First-principles data

Compound; System; Theory; Kinetic energy of the Co along the normal (at 15.34 fs) [eV]; Kinetic energy of the Co along the normal (at 31.28 fs) [eV]; Kinetic energy of the Co along the normal (at 43.98 fs) [eV]; Kinetic energy of the Co along the normal (at 57.28 fs) [eV]; Kinetic energy of the Co along the normal (at 74.25 fs) [eV]; Kinetic energy of the Co along the normal (at 93.28 fs) [eV]
clean Co(0001); recoil ejection of Co from the surface, PKA: outermost Co, 9 Co-Co bonds to the surface, recoil energy 8.514 eV at polar angle 50° from the outward normal, random unblocked azimuth, 0.63 nm² cell, 0 K, single MD trajectory; r2SCAN molecular dynamics; 3.32; 4.08; 4.21; 3.50; 2.48; 1.64